Within DFT-HSE06, Mg interstitial migration in zinc-blende aluminium arsenide (path: the lowest for long-range travel, charge +2) (remark: not checked against measurements) is found to have a migration barrier of 1.04 eV, a migration volume (positive if pressure raises the barrier) of 3.0 Å³, a slope of the migration barrier with tensile biaxial strain in the (001) plane of -15 meV/%, a slope of the migration barrier with tensile strain under uniaxial stress along [110] (minimum over orientations) of -25 meV/% and a slope of the migration barrier with tensile strain under uniaxial stress along [110] (maximum over orientations) of 10 meV/%.